First-principles data

Si(001)-(2×1):H surface (termination intact outside the sites involved), gain peak (mostly the scissor of NH2 bonded to Ge) in the infrared difference spectrum (after less before, reacting groups only, field normal to the surface, 20 cm-1 line width) of the step NH3(g) → NH2* + H* (at the two atoms of one dimer (bare Ge and bare Ge)), supercell cross-section 2.4 nm² by r2SCAN+rVV10 (remark: not checked against measurements; this method's intensities are noisy on Si and Ge, and weak ones by twofold or more; the product may have lower forms) => height-matched single-line IR intensity gained per simulation cell 3.7 km/mol